DFT results

crystal, symmetry, system, functional, remark, lowest stable defect charge state [e]
rhombohedral BaTiO₃, R3m, Taᵢ, r2SCAN with HSE06 band edges, a lower state may be missing; a further charge may be stable, 3
2H-MoSe₂, P6₃/mmc, Au_Mo, HSE06 hybrid DFT, a charge may not be stable; a further charge may be stable, -1